{"formula": "orthorhombic BaH2SI2", "sg": "Pnma", "xc": "r²SCAN", "mass per unit volume [g/cc]": 4.02, "energy relative to the most stable decomposition products [meV/atom]": -9, "crystal binding energy relative to isolated atoms [eV/atom]": 3.17}
{"formula": "trigonal As2Te3", "sg": "P-3m1", "xc": "rev-vdW-DF2", "mass per unit volume [g/cc]": 6.14, "measured": "As2Te3 (monoclinic, C2/m): density 6.25 g/cm³"}
{"formula": "Mg2OsSi", "sg": "P63/mmc", "xc": "r²SCAN", "mass per unit volume [g/cc]": 6.58, "crystal binding energy relative to isolated atoms [eV/atom]": 4.32, "density of states at the Fermi energy [per eV per atom]": 0.578}
{"formula": "tetragonal Pt2Be", "sg": "I4/mmm", "xc": "r²SCAN", "mass per unit volume [g/cc]": 17.44, "energy relative to the most stable decomposition products [meV/atom]": -11, "crystal binding energy relative to isolated atoms [eV/atom]": 5.64, "density of states at the Fermi energy [per eV per atom]": 0.33}
{"formula": "Ta2B", "sg": "I4/mcm", "xc": "r²SCAN", "mass per unit volume [g/cc]": 15.19, "energy relative to the most stable decomposition products [meV/atom]": 33, "crystal binding energy relative to isolated atoms [eV/atom]": 7.95, "density of states at the Fermi energy [per eV per atom]": 0.44, "measured": "density 15.21 g/cm³ (tetragonal, theoretical density)"}
{"formula": "hexagonal CaEr2Hg6", "sg": "P6/mmm", "xc": "r²SCAN", "mass per unit volume [g/cc]": 12.35, "energy relative to the most stable decomposition products [meV/atom]": 19, "density of states at the Fermi energy [per eV per atom]": 0.42}
{"formula": "triclinic BaSbO3", "sg": "P-1", "xc": "r²SCAN", "mass per unit volume [g/cc]": 6.56, "energy relative to the most stable decomposition products [meV/atom]": 63, "crystal binding energy relative to isolated atoms [eV/atom]": 4.83}
{"formula": "trigonal Mg2Cd2Ta2O9", "sg": "P-3c1", "xc": "r²SCAN", "mass per unit volume [g/cc]": 7.21, "energy relative to the most stable decomposition products [meV/atom]": 6, "crystal binding energy relative to isolated atoms [eV/atom]": 5.76}
{"formula": "hexagonal BaGaSi", "sg": "P63/mmc", "xc": "r²SCAN+rVV10", "mass per unit volume [g/cc]": 4.94, "energy relative to the most stable decomposition products [meV/atom]": -12, "crystal binding energy relative to isolated atoms [eV/atom]": 3.94, "density of states at the Fermi energy [per eV per atom]": 0.40}
{"formula": "tetragonal Sr2BeSi2O7", "sg": "P-421m", "xc": "r²SCAN", "mass per unit volume [g/cc]": 3.90, "energy relative to the most stable decomposition products [meV/atom]": 2, "crystal binding energy relative to isolated atoms [eV/atom]": 6.27}
{"formula": "NiMnO2", "sg": "Fd-3m", "xc": "r²SCAN+U", "mass per unit volume [g/cc]": 6.06, "energy relative to the most stable decomposition products [meV/atom]": 12}
{"formula": "orthorhombic Mg2HgCd", "sg": "Pmm2", "xc": "r²SCAN", "mass per unit volume [g/cc]": 7.27, "energy relative to the most stable decomposition products [meV/atom]": 9, "crystal binding energy relative to isolated atoms [eV/atom]": 1.40, "density of states at the Fermi energy [per eV per atom]": 0.29}